At the r2SCAN level, MgTiPtZn in F-43m shows an absorption of a small sphere in water (400 to 700 nm) of 18 μm²/μm³ and an absorption of a small sphere in water (700 to 1350 nm) of 3.5 μm²/μm³.
According to r2SCAN, ZrPd4Zn3 in R-3m has an absorption of a small sphere in water (400 to 700 nm) of 17 μm²/μm³ and an absorption of a small sphere in water (700 to 1350 nm) of 6.9 μm²/μm³.
According to r2SCAN, Ca2MgZn4Al3 in P-4m2 has an absorption of a small sphere in water (400 to 700 nm) of 16 μm²/μm³ and an absorption of a small sphere in water (700 to 1350 nm) of 5.9 μm²/μm³.
At the r2SCAN+rVV10 level, SrRhSi in P4/nmm shows an absorption of a small sphere in water (400 to 700 nm) of 26 μm²/μm³ and an absorption of a small sphere in water (700 to 1350 nm) of 8.0 μm²/μm³.